Compound, Space group, Method, Enthalpy of formation [eV per atom]
LaYCd2In2, "P3m1, no. 156", PBEsol, -0.52
BaRu2Sb2, "I4/mmm, no. 139", r²SCAN, -0.53
PrPd4Ag5, P4/mmm, r²SCAN, -0.32
Li2RhPb, "F-43m, no. 216", r²SCAN, -0.34